Calculated properties

crystal	case	theory	remark	result
(2×1) Si(100) with Cl on every dimer atom, one each	etch step Cl2(g) → Cl (held as an anion, near the surface but with no covalent bond to it) + Cl (on the site's own Si and its neighbour Si), with the surface's Si-Si (the named bond) parted (the first reaction of Cl2 near the Si-Si dimer bond of (*Si)2(*SiCl)SiCl), 1.18 nm² cell	transition-state theory on HSE06-D3(BJ)//r2SCAN+rVV10	r2SCAN+rVV10 missed its lab check on barriers; another bond may react more easily	log10 r (r in s⁻¹ per free site) from the gas phase at 1 Torr, 25 °C -8.3; log10 r (r in s⁻¹ per free site) from the gas phase at 1 Torr, 250 °C -3.7; log10 r (r in s⁻¹ per free site) from the gas phase at 1 Torr, 600 °C -1.1; common logarithm of the elementary-step rate constant in s⁻¹ at 25 °C, referenced to the adsorbed state -1.7; common logarithm of the elementary-step rate constant in s⁻¹ at 250 °C, referenced to the adsorbed state 4.0
OH-terminated α-cristobalite SiO2(101), 4.9 single SiOH/nm²	reaction O-SiMe3* + BCl3 → O-BCl2* + SiMe3Cl (inhibitor's displacement; following O-H* + SiMe3(NMe2) → O-SiMe3* + HNMe2; the grafted Si is bonded to one O of the surface), 1.63 nm² cell	transition-state theory on ωB97M-V//r2SCAN+rVV10	not checked against measurements	log10 r (r in s⁻¹ per free site), from the gas phase at 1 Torr and 100 °C -16.1; log10 r (r in s⁻¹ per free site), from the gas phase at 1 Torr and 200 °C -12.9; log10 r (r in s⁻¹ per free site), from the gas phase at 1 Torr and 300 °C -10.7; log10 r (r in s⁻¹ per free site), from the gas phase at 1 Torr and 400 °C -9.2; log k (base 10, s⁻¹) referenced to the adsorbed state, T = 100 °C -12.5; log k (base 10, s⁻¹) referenced to the adsorbed state, T = 200 °C -7.4